Simulation summary

GeS, Sb_S defect in a sheet, doped with 25% antimony
functional: MS2
remark: doubtful
E_vac − EF: 4.46 eV

TiSiC₂ (space group P3m1), Nb_Ti defect (site 1 of 2), 1 out of 8
functional: DFT-PBE
substitution energy: 0.71 eV